Simulation summary

shorted capacitor of monoclinic (P21/c) Hf0.5Zr0.5O2 (001) between Ti-ended TiN(111) electrodes, 8 cation planes thick, ordered alloy, clamped to the polar phase's lattice, twofold axis a along the polar phase's long axis, rock-salt TiN strained to fit the film, abrupt single-domain model; RPBE on r2SCAN+rVV10 geometries (remark: not checked against measurements; the reference film became distorted at an interface); ΔE vs. the same capacitor with a polar film: -55 meV per formula unit; part of the energy relative to the polar capacitor that comes from the two interfaces and the field: 0.18 J/m²
CoSi2(001)/t-ZrO2(100)/CoSi2(001) capacitor (P42/nmc film, Si-terminated electrodes) under short-circuit boundary conditions, 8 cation planes thick, clamped to the polar phase's lattice, pseudocubic indices, fourfold axis in the plane along the polar phase's long axis, fluorite-type CoSi2 strained to fit the film, abrupt single-domain model; LDA on r2SCAN+rVV10 geometries (remark: not checked against measurements; the film's middle turned polar); ΔE vs. the same capacitor with a polar film: 4 meV per formula unit
TiN(111)/t-ZrO2(100)/TiN(111) capacitor (P42/nmc film, Ti-terminated electrodes) under short-circuit boundary conditions, 8 cation planes thick, clamped to the polar phase's lattice, pseudocubic indices, fourfold axis in the plane along the polar phase's long axis, rock-salt TiN strained to fit the film, abrupt single-domain model; spin-polarized r2SCAN+rVV10 on geometries relaxed without spin (remark: not checked against measurements); ΔE vs. the same capacitor with a polar film: -4 meV per formula unit
short-circuited Mo(110)/HfO2(001)/Mo(110) capacitor with a monoclinic (P21/c) film, 8 cation planes thick, clamped to the polar phase's lattice, twofold axis a along the polar phase's long axis, bcc Mo strained to fit the film, abrupt single-domain model; RPBE on r2SCAN+rVV10 geometries (remark: not checked against measurements); ΔE vs. the same capacitor with a polar film: -70 meV per formula unit; part of the energy relative to the polar capacitor that comes from the two interfaces and the field: 0.07 J/m²